DFT results

When BC8 elemental silicon (-1.5% axial strain in the [001] direction) is calculated with modified Tersoff (force field), the frequency of the lowest Γ-point optical mode (negative values denote imaginary frequencies) is 106.5 cm-1. We ran r2SCAN+D4 on trigonal Ba₂ZnF₆ (space group P-3m1) and found that its static dielectric constant ε0 is 12.8. When monoclinic CZSiS (space group Pc) (+1% axial strain in the [100] direction) is calculated with DFT (PBEsol) (remark: without LO-TO splitting), the ω_max(Γ) is 500 cm-1. When monoclinic AuAgSb₄ (space group P2/m) is calculated with HSE06 hybrid DFT, the computed energy gap is 0.00 eV.